First-principles data

1. diamond cubic Si (Fd-3m), interstitial Sc, charge +2, spin 1/2, about C3v symmetry, nucleus: Si with 4 Si at 2.35 to 2.47 Å and 1 Sc at 2.77 Å, 2.77 Å from the atom with the most spin, mean of 3 alike: r2SCAN on HSE06 geometries (remark: the isotropic part lacks core polarization) ²⁹Si Fermi contact term 5.35 MHz, ²⁹Si dipolar hyperfine coupling T (A∥ = a_iso + 2T) -1.32 MHz
2. 4H-SiC, Co_i defect, 4H polytype, charge +1, spin 1, about C3v symmetry, nucleus: Si with 4 C at 1.81 to 1.98 Å and 1 Co at 2.12 Å, 2.12 Å from the atom with the most spin, mean of 3 alike: HSE06 hybrid DFT (remark: the isotropic part lacks core polarization) ²⁹Si Fermi contact term 4.36 MHz, ²⁹Si dipolar hyperfine coupling T (A∥ = a_iso + 2T) 0.73 MHz
3. Si2N2O (Cmc21), interstitial H next to interstitial H, charge +1, spin 1/2, about C1 symmetry, nucleus: Si with 1 O at 1.61 Å and 3 N at 1.70 to 1.82 Å, 3.35 Å from the atom with the most spin: PBEsol on HSE06 geometries (remark: this charge is never the stable one; the isotropic part lacks core polarization) ²⁹Si Fermi contact term 1.74 MHz, ²⁹Si dipolar hyperfine coupling T (A∥ = a_iso + 2T) -0.35 MHz
4. β-Si3N4, Fe_i defect, charge +1, spin 3/2, about S6 symmetry, nucleus: Si with 4 N at 1.72 to 1.76 Å, 3.47 Å from the atom with the most spin, mean of 6 alike: PBEsol on HSE06 geometries (remark: the isotropic part lacks core polarization) ²⁹Si Fermi contact term 1.25 MHz, ²⁹Si dipolar hyperfine coupling T (A∥ = a_iso + 2T) -0.35 MHz
5. alpha-quartz SiO2 (P3_221), Ga_Si-C_Si complex, charge 0, spin 1/2, about C1 symmetry, nucleus: Si with 4 O at 1.60 to 1.66 Å, 1.66 Å from the atom with the most spin: PBEsol on HSE06 geometries (remark: the isotropic part lacks core polarization) ²⁹Si Fermi contact term 39.7 MHz, ²⁹Si dipolar hyperfine coupling T (A∥ = a_iso + 2T) -0.91 MHz
6. zinc-blende Si0.5Ge0.5, V_Si-V_Ge complex, an ordered alloy, charge -3, spin 1/2, about C1 symmetry, nucleus: Si with 3 Ge at 2.41 to 2.51 Å, 4.28 Å from the atom with the most spin: r2SCAN on HSE06 geometries (remark: sensitive to the k-mesh; rough, as it's sensitive to the k-mesh; the isotropic part lacks core polarization) ²⁹Si Fermi contact term -77.7 MHz, ²⁹Si dipolar hyperfine coupling T (A∥ = a_iso + 2T) -6.02 MHz